First-principles data

Calculations on monoclinic Zr6SiGe5 (No. 5) with TPSS (remark: doubtful: it includes the strain energy of another functional's geometry) yield a formation energy of -0.9 eV per atom. With vdW-DF-C09, we obtain for S substituting for Se in Al2GeSe (I-42d) (1 in 10) (remark: doubtful: it includes the strain energy of another functional's geometry) a substitution energy of -0.4 eV. Calculations on tetragonal SnCu4 (No. 125) with rMS-RPBEl yield a calculated band gap of 0.0 eV. Calculations on a neutral Pd vacancy in tetragonal AlPdFeHf (No. 119) (32 atoms per supercell) with PBEsol+DMFT yield a largest lasting moment of a d shell in the paramagnet of 1.440 μB and a largest instantaneous moment of a d shell of 2.083 μB. With PET-OMat-S+D3(BJ) (machine-learned potential), we obtain for triclinic HgZn5Se6 (No. 1) a volume of 21 Å³ per atom. Calculations on a (110)-oriented tetragonal MoTa surface (No. 139) (4.8-Å-thick slab) with DFT-r2SCAN yield a mean distance to the nearest neighbour of 2.623 Å, a distance between the film's outermost nuclei of 2.965 Å and a shortest distance between two atoms of 2.582 Å. With DFT-PBEsol, we obtain for a (10-10)-oriented hexagonal AlRuZr surface (No. 189) (14.7-Å-thick slab) a density of states within about 0.2 eV of the Fermi level of 0.682 states/eV per atom. With DFT-HSE06, we obtain for Pb on the Ti site in ilmenite TiNiO3 (No. 148) (sublattice concentration 1/8) (remark: not the ground state) a calculated widest gap near the Fermi level of 3.794 eV, a calculated gap between filled and empty levels of 3.794 eV, a net spin moment of the cell of 16 μB and a largest spin moment on one atom of 1.742 μB. With DFT-r2SCAN, we obtain for a neutral H interstitial defect in tetragonal Pd8Rh (No. 139) (27 atoms per supercell) a largest shift of a host atom of 0.023 Å. With rVV10, we obtain for Mg2VI6 (C2/m) a hole mass (harmonic mean over directions) of 2.868 m_e, a shear modulus (Hill average) of 11.03 GPa, a Young's modulus (Hill average) of 28.10 GPa, a largest spin moment on one atom of 2.739 μB and a Poisson's ratio (Hill average) of 0.274. With mBEEF, we obtain for Bi on the Nb site in hexagonal MoWNb2Se8 (No. 187) (sublattice concentration 1/6) a density of states within about 0.4 eV of the Fermi level of 0.326 states/eV per atom. Calculations on tetragonal Sn8La2Mg (No. 123) with optB88-vdW yield a density of states within about 0.4 eV of the Fermi level of 0.540 states/eV per atom. Calculations on a 2D sheet of hexagonal Pb2KC2O6F (No. 194) (layer count 2) with HSE06+D3 yield an electron affinity of 1.7 eV. With PBEsol+D4, we obtain for a (100)-oriented tetragonal UPS surface (No. 129) (3.7-Å-thick slab) a net magnetic moment of 0.9 μB per atom. Calculations on the (10-10) surface of Y6RuSb2 (P-62m) (21.1 Å film) with r2SCAN+SOC yield a work function of 3.0 eV. Calculations on neutral vanadium on the Nb site in tetragonal WVNb2 (No. 123) (32 atoms per supercell) with DFT-HSE06 (remark: not the ground state; doubtful) yield a density of states within about 0.4 eV of the Fermi level of 1.055 states/eV per atom. With DFT-PBEsol, we obtain for a thin film exposing the (010) face of Cd4MgSe5 (~9 Å thick ({110} of the parent cubic lattice)) an ionization potential of 5.8 eV. With DFT-r2SCAN, we obtain for a (101)-oriented tetragonal Zn4Ni5Ir surface (No. 123) (7.8-Å-thick slab) a mean distance to the nearest neighbour of 2.410 Å, a distance between the film's outermost nuclei of 7.343 Å and a shortest distance between two atoms of 2.259 Å. With r2SCAN+SOC, we obtain for a neutral H interstitial defect in orthorhombic Ru5La2Si4 (No. 69) (33-atom cell, μ_i = μ_i(pure element)) (remark: doubtful: it includes the strain energy of another functional's geometry) a formation energy of -0.5 eV. With DFT-r2SCAN, we obtain for Si on the Ga site (site 2 of 5) in monoclinic Al2Ga5Sb7 (No. 8) (sublattice concentration 1/15) a lattice constant a of 7.535 Å, a lattice constant b of 4.375 Å, a lattice constant c of 24.90 Å, a mean distance from the doped site to its 4 nearest neighbours of 2.642 Å and a change in volume per atom of 0.588 %. With DFT-r2SCAN, we obtain for N on the C site (site 2 of 3) in monoclinic Ti6C5F (No. 12) (sublattice concentration 1/20) a substitution energy of -1.8 eV. Calculations on a neutral Zr vacancy (site 2 of 2) in tetragonal CrTi2Zr2N5 (No. 107) (50 atoms per supercell) with DFT-HSE06 (remark: not the ground state) yield a largest spin moment on one atom of 2.681 μB. Calculations on monoclinic AgPt8Pd2 (No. 12) with EAM (force field) yield a volume of 15 Å³ per atom. With optPBE-vdW, we obtain for a (10-10)-oriented rhombohedral SnZnRh4Sc2 surface (No. 166) (3.8-Å-thick slab) a work function of 4.1 eV.